1. zinc-blende GaP (F-43m), Nb on Ga's site, net spin 2 μB at charge 0 and 1 μB at charge -1: DFT (r2SCAN) (remark: the spin is unsure; this method missed its lab check) E(0/-) - E_VBM 1.81 eV, E_CBM - E(0/-) 0.04 eV
2. Si(100)-(2×1), with one F on each dimer atom, one impact of a neutral 50 eV Ar atom, incident along the normal, aimed at a point 0.1 Å from the highest Si atom, on a line that passes 0.59 Å from F 1.5 Å above the top and 0.10 Å from Si at the top, slab at 0 K, depths below the host's highest atom, negative above it: r2SCAN molecular dynamics (remark: one trajectory, not a mean) distance of the incident particle from the nearest target atom 25.8 fs into the simulation 1.96 angstrom, distance of the incident particle from the nearest target atom 34.4 fs into the simulation 1.93 angstrom, distance of the incident particle from the nearest target atom 73.3 fs into the simulation 2.84 angstrom, distance of the incident particle from the nearest target atom 114.2 fs into the simulation 2.78 angstrom, distance of the incident particle from the nearest target atom 149.9 fs into the simulation 2.88 angstrom, distance of the incident particle from the nearest target atom 203.9 fs into the simulation 3.39 angstrom